We ran HSE06, on the structure from r2SCAN on orthorhombic SnSb4O12 (Pbcn) and found that its electronic permittivity in HSE06 is 3.19.
When monoclinic SrSnGeO5 (C2/c) is calculated with HSE06, on the structure from r2SCANh, the electronic permittivity in HSE06 is 3.30.
We ran HSE06, on the structure from r2SCAN+rVV10 on orthorhombic scandium(III) selenide (Fddd) and found that its electronic permittivity in HSE06 is 7.70.
When orthorhombic stannous oxide (Cmcm) is calculated with HSE06, on the structure from r2SCAN+rVV10, the electronic permittivity in HSE06 is 6.80.
We ran HSE06, on the structure from r2SCAN on perovskite YGaO3 (Pnma) and found that its electronic permittivity in HSE06 is 4.01.
When trigonal calcium magnesium nitride (P-3m1) is calculated with HSE06, on the structure from r2SCAN, the electronic permittivity in HSE06 is 4.94.
We ran HSE06, on the structure from r2SCAN+U on monoclinic FeV2O6 (C2/c) and found that its electronic permittivity in HSE06 is 4.30.
When ZnAlPSe (R3m) is calculated with HSE06, on the structure from HSEsol, the electronic permittivity in HSE06 is 6.61.
When Fe7Si4O16 (P21/c) is calculated with HSE06, on the structure from r2SCAN+U, the electronic permittivity in HSE06 is 3.68.
We ran HSE06, on the structure from r2SCAN on orthorhombic La3InO6 (Cmc21) and found that its electronic permittivity in HSE06 is 3.93.
When CaIn2O4 (P21/c) is calculated with HSE06, on the structure from r2SCANh, the electronic permittivity in HSE06 is 3.86.
We ran HSE06, on the structure from r2SCAN on Ca3Al2Si3O12 (Ia-3d) and found that its electronic permittivity in HSE06 is 2.98.
We ran HSE06, on the structure from r2SCAN on Cd3Ru2O9 (P-1) and found that its electronic permittivity in HSE06 is 5.72.
We ran HSE06, on the structure from r2SCAN+rVV10 on monoclinic Ga2Se5 (C2/m) and found that its electronic permittivity in HSE06 is 8.77.
When alpha-copper iodate is calculated with HSE06, on the structure from r2SCAN+U, the electronic permittivity in HSE06 is 3.90.
We ran HSE06, on the structure from r2SCAN on orthorhombic Y2BeO4 (Pnma) and found that its electronic permittivity in HSE06 is 3.36.
We ran HSE06, on the structure from r2SCAN+rVV10 on HfH2Te (R3m) and found that its electronic permittivity in HSE06 is 15.36.
We ran HSE06, on the structure from r2SCAN on orthorhombic BaLu2Te4 (Pnma) and found that its electronic permittivity in HSE06 is 7.20.
When As2TeSe2 (R-3m) is calculated with HSE06, on the structure from r2SCAN+rVV10, the electronic permittivity in HSE06 is 34.19.
When orthorhombic Ca2BiO2(AsO4) (Cmc21) is calculated with HSE06, on the structure from r2SCAN, the electronic permittivity in HSE06 is 3.39.
We ran HSE06, on the structure from r2SCAN on monoclinic Na2Zn2O3 (P21/c) and found that its electronic permittivity in HSE06 is 3.22.
We ran HSE06, on the structure from r2SCAN+rVV10 on monoclinic InSbS (C2/m) and found that its electronic permittivity in HSE06 is 7.99.
We ran HSE06, on the structure from HSEsol on cubic CdZn3Se4 (P-43m) and found that its electronic permittivity in HSE06 is 6.07.
We ran HSE06, on the structure from r2SCANh on monoclinic TbSnO3Cl (C2/m) and found that its electronic permittivity in HSE06 is 3.49.